Computed values

With DFT-r2SCAN, we obtain for polar o-Hf₀.₅Zr₀.₅O₂ with 3.12% of the cations replaced by Mg and 1.56% of the O sites left vacant as compensation (-3% biaxial strain relative to the polar phase's (111) plane, lowest-energy orientation for this phase, one Zr₁₆Hf₁₅MgO₆₃ SQS cell) (remark: not checked against measurements) a total energy difference with respect to the Pca2_1 ferroelectric film of 0.0 meV per formula unit.

Calculations on the dissociation of adsorbed CH₃NH into adsorbed CH₃N and H on the Al/Co-terminated CoAl(110) surface with harmonic transition-state theory on r2SCAN+rVV10//rev-vdW-DF2 (remark: the same calculation in rev-vdW-DF2 missed its lab check on barriers; the slab's lower magnetic state isn't used) yield a base-10 logarithm of the forward reaction rate constant in s⁻¹ at 200 °C of 9.8, a base-10 logarithm of the forward reaction rate constant in s⁻¹ at 300 °C of 10.4, a base-10 logarithm of the forward reaction rate constant in s⁻¹ at 400 °C of 10.9 and a log10 of the reverse rate coefficient in s⁻¹ per surface site at 300 °C, for unit coverages of the reacting species of 2.0.

Calculations on the saddle-point configuration for an inward H hop at the Pt(111) surface (θ_H = 14.8 nm⁻² (7 atoms/cell), least-bound adatom between its lowest on-surface minimum and its lowest subsurface minimum at depth ≤ 2.15 Å, rest of the adlayer still adsorbed) with rev-vdW-DF2 yield a maximal host-lattice displacement u_max produced jointly by all H atoms in the cell of 0.36 angstrom and a substrate deformation energy per supercell caused by all its H atoms of 0.61 eV.

Calculations on the removal of one surface atom as GeO(g) on H/Si₀.₅Ge₀.₅(100)-(2×1) (one H per dimer atom) + 3.3 O(ads) per nm² (1.23 nm^2 surface supercell) with r2SCAN+rVV10 (remark: not checked against measurements; a rebuilt layer, which a real surface needn't reach; an upper bound; one random arrangement of the alloy) yield a removal energy of the most easily removed site found, with surface species providing any ligands of 5.26 eV.